DFT results

Q: What does scalar-relativistic MP2 give for a single gas-phase pair of neutral K and Br atoms (lowest-lying state found, unrestricted orbitals) (remark: unlike r2SCAN's)?
A: The net number of unpaired spins (1.1 Å apart) is 0.00.

Q: What does LAK on r2SCAN geometries give for an H atom (neighbours Ga at 1.63 Å (which has 3 O), Zn at 2.02 Å (4 O), In at 2.19 Å (5 O); nearest O at 2.54 and 2.63 Å) at an O vacancy holding one H (charge 0; as H on metal; the missing O was bonded to 2 In, 1 Ga and 1 Zn; nearest metals Ga at 1.8 Å, Zn at 1.8 Å, In at 2.3 Å, In at 3.5 Å and In at 3.6 Å) in melt-quenched amorphous InGaZnO4 (quench rate 270 K/ps) (remark: not checked against measurements; a learned potential made the glass; this form is never the stable one in HSE06)?
A: The isotropic ¹H hyperfine coupling is 7.2 MHz, the principal ¹H hyperfine value (smallest in size) is 6.0 MHz, the principal ¹H hyperfine value (middle in size) is 6.5 MHz and the principal ¹H hyperfine value (largest in size) is 9.0 MHz.

Task: estimate the r2SCAN-D4//PBE0-D3(BJ) result for the gas-phase reaction Mo(C2H4)(CO)5 → Mo(CO)5 + C2H4 (remark: this method missed its lab check).
Answer: bond dissociation enthalpy at 298 K 117.5 kJ/mol

Q: What does transition-state theory on r2SCAN+rVV10 give for the reaction HfCp(NMe2)3 → Hf(C5H5)(NMe2)2* + NMe2* (opening one of the surface's Si-O bonds; HfCp(NMe2)3 = (cyclopentadienyl)tris(dimethylamido)hafnium) on F-terminated amorphous SiO2 (4.1 F nm⁻²) (surface cell area 1.45 nm², p = 10 Pa) (remark: this method missed its lab check on sticking probabilities; one patch of a glass that a learned potential made; the slab has a lower form; with estimated vibrations)?
A: The log10 of the prefactor of the reaction from the adsorbed state in s⁻¹ (250 °C) is 13.1 and the log10 of the rate constant of the reaction from the adsorbed state in s⁻¹ (250 °C) is 12.9.